Computed values

Compound, Case, Method, Remark, "Gibbs energy of the first transition state relative to the separated reactants (Ge-O forms and H transfer, 25 °C) [kJ/mol]"
aqueous cleavage of the Ge-Ge bond of Ge(GeH3)(OH)2-GeH3 (a cluster model of germanium) by water (helped by ethylenediamine), "3 additional explicit water molecules, 1 M etchant, associative mechanism", ωB97M-V/C-PCM//B3LYP-D4, "this method missed its lab check; in ωB97M-V/SMD it lies below a neighboring minimum, so is no barrier from that side", 53.1